{"compound": "Si(110) covered by a monolayer of hydrogen (one atom bound to each uppermost Si)", "system": "reaction Si-H* + PH2(tBu) → Si-PH2* + isobutane (PH2(tBu) = (tert-butyl)phosphine), supercell area of 1.25 nm²", "method": "HSE06-D3(BJ)//r2SCAN+rVV10", "remark": "r2SCAN+rVV10 missed its lab check on barriers; from a constrained structure, not a true saddle", "transition-state energy relative to the adsorbed state [eV]": 3.68, "saddle-point energy relative to the isolated reactants [eV]": 3.29}
{"compound": "α-cristobalite SiO2(101) with 4.9 single silanols per nm²", "system": "etch step (*CH2)SiF2(CH3) + HCl(g) → *CH3 + SiClF2(CH3)(g) (HCl breaking the last Si-C back bond), 1.63 nm² cell", "method": "HSE06-D3(BJ)//r2SCAN+rVV10 with a CCSD(T) cluster correction", "remark": "r2SCAN+rVV10 missed its lab check on barriers", "ΔE‡ relative to the adsorbed reactants [eV]": 2.06, "ΔETS vs. isolated reactants [eV]": 1.61, "activation energy of the reverse reaction starting from the adsorbed products [eV]": 2.61}